Simulation summary

At the PBE level, a (110) film of Nb (about 12 Å thick, with Ag for the outermost Nb) shows a mean nearest-neighbour distance of 2.837 angstrom, a vertical distance between the top and bottom atoms of 9.307 angstrom and a distance from a substituted site to the nearest host atom in the film of 2.888 angstrom. According to PBE, the (110) facet of intermetallic Fe2PtPd (#47) (6.6 Å thin film) has a mean nearest-neighbour distance of 2.632 angstrom, a slab thickness d between the centres of the outermost atoms of 4.442 angstrom and a shortest interatomic distance of 2.616 angstrom. At the PBE level, the (100) facet of niobium tungsten carbide NbW3C4 (#44) (4.4 Å thin film) shows a mean nearest-neighbour distance of 2.087 angstrom, a slab thickness d between the centres of the outermost atoms of 2.870 angstrom and a shortest interatomic distance of 2.035 angstrom. At the PBE level, the (010) surface of ZrGeSi (Fdd2) (4.6 Å film) shows a mean nearest-neighbour distance of 2.563 angstrom, a slab thickness d between the centres of the outermost atoms of 2.652 angstrom and a shortest interatomic distance of 2.524 angstrom. At the PBEsol level, the (100) surface of TaNbN2 (Imm2) (8.7 Å film) shows a mean nearest-neighbour distance of 2.106 angstrom, a slab thickness d between the centres of the outermost atoms of 7.072 angstrom and a shortest interatomic distance of 1.977 angstrom. According to rev-vdW-DF2, a 2D form of NiSBr (#59) (N = 2 layers) has a mean nearest-neighbour distance of 2.301 angstrom, a vertical distance between the top and bottom atoms of 13.10 angstrom and a mean spacing of neighbouring layers of 7.731 angstrom. According to r²SCAN, the (11-20) facet of ordered Cd0.5Zn0.5O (#156) (6.8 Å thin film) has a mean nearest-neighbour distance of 1.971 angstrom, a slab thickness d between the centres of the outermost atoms of 5.422 angstrom and a shortest interatomic distance of 1.870 angstrom. According to r²SCAN, the (11-20) facet of wurtzite gallium monoarsenide (#186) (6.1 Å thin film) has a mean nearest-neighbour distance of 2.432 angstrom, a slab thickness d between the centres of the outermost atoms of 4.419 angstrom and a shortest interatomic distance of 2.408 angstrom.